crystal  space group  case  functional  remark  ΔE_f [eV]  expt.
WMoC  I-4m2  neutral H interstitial, 30-atom cell, from the pure elements  r²SCAN  -  0.08  -
NbMoSe4  P-3m1  neutral H interstitial, 36-atom cell, from the pure elements  PBE+D3(BJ)  doubtful: the cell's symmetry or starting geometry may have kept it from a lower structure  0.71  -
GaAlO3 (gallium aluminum oxide)  R3c  neutral aluminum on the gallium site (Al(Ga)), 40-atom supercell, referenced to the pure elements  revPBE  doubtful: it includes the strain energy of another functional's geometry  -3.01  -
trigonal Te  P3_221  neutral vacancy (Vac(Te)), 27-atom supercell, referenced to the pure elements  PBEsol  doubtful  1.17  Te (P3121): vacancy formation energy = 0.8 eV (single crystal, approximate, from quenched-in acceptor concentration attributed to vacancies, quenching)